formula & system & functional & result \\
\hline
the gas-phase reaction SiCl3(CH2CH2CH3) + Si(OH)(NH2)3 → Si(NH2)3(OSiCl2(CH2CH2CH3)) + HCl & second reactant: a molecular model of a silanol on nitride; surface modeled: silicon nitride & ωB97X-D3(BJ) & length of the first reactant's silicon–chlorine bond undergoing reaction 2.04 angstrom; Mayer bond order (MBO) of the reactive Si–Cl bond in the first reactant 1.20; atomic charge of Si in the first reactant from Hirshfeld population analysis 0.36 e; separation between the H and O atoms of the second reactant's reacting bond 0.96 angstrom; Mayer bond order (MBO) of the reactive H–O bond in the second reactant 0.94 \\
first transition state in the aqueous cleavage of the Si-Cl bond of SiCl(OH)2-Cl by water (helped by HF) & 3 further explicit waters, etchant at 1 mol/L, associative path; at this point: Si-O forms & B3LYP-D4/C-PCM & Si–Cl distance to the leaving group 2.093 angstrom; imaginary frequency magnitude 135 cm⁻¹; incipient Si–O bond length 2.227 angstrom; attack angle relative to the bond to the leaving group 83 ° \\
gas-phase ligand exchange between SiHCl₃ and AlH₃ to form SiH₂Cl₂ and AlH₂Cl & - & ωB97X-D3(BJ) & length of the first reactant's silicon–chlorine bond undergoing reaction 2.03 angstrom; Mayer bond order (MBO) of the reactive Si–Cl bond in the first reactant 1.22; atomic charge of Si in the first reactant from Hirshfeld population analysis 0.35 e; separation between the Al and H atoms of the second reactant's reacting bond 1.59 angstrom; Mayer bond order (MBO) of the reactive Al–H bond in the second reactant 0.95; q_Hirshfeld(Al) in reactant 2 0.49 e \\
gas-phase ligand exchange between SiHCl₃ and BCl₃ to form SiCl₄ and BHCl₂ & - & ωB97X-D3(BJ) & length of the new silicon–chlorine bond in the first reaction product 2.02 angstrom; Mayer bond order of the new Si-Cl bond in the first product 1.25; Si Hirshfeld charge (first product) 0.34 e; B-H distance (new bond, second product) 1.19 angstrom; Mayer bond order of the second product's new boron–hydrogen bond 0.98; Hirshfeld (stockholder) charge on the second product's B atom 0.16 e \\